First-principles data

| compound | space group | case | theory | remark | Seebeck coefficient (1e+18 cm⁻³ doping, 600 K) [uV/K] | Seebeck coefficient (1e+19 cm⁻³ doping, 600 K) [uV/K] | Seebeck coefficient (1e+20 cm⁻³ doping, 600 K) [uV/K] | Seebeck coefficient (1e+21 cm⁻³ doping, 600 K) [uV/K] |
|---|---|---|---|---|---|---|---|---|
| Sr₂Sb₂O₂Se₃ | C2/m, no. 12 | valence-band holes | r2SCAN+SOC | The undoped crystal's own electrons and holes change the coefficient by 10 μV/K or more up to 10¹⁸ per cm³ at 900 K, and the second set's often at heavier doping and lower temperature too. Those values hang on the gap, and on giving electrons and holes the same relaxation time. r2SCAN usually makes a gap too narrow. HSE06 gives these bands a gap of 1.12 eV | 517 | 322 | 160 | 61 |
| La2Si3O9 | P63/m | electrons | r2SCAN+SOC | - | -732 | -534 | -337 | -147 |